Computed values

otherwise clean GaAs(001) with the β2(2×4) reconstruction, reaction CH3* → CH3(g) (desorption of a radical) at a surface As atom, a neighbouring As bears nothing, the dimer is a top one, 2.55 nm² cell; r2SCAN+rVV10; length of the As-C bond before it breaks 1.96 Å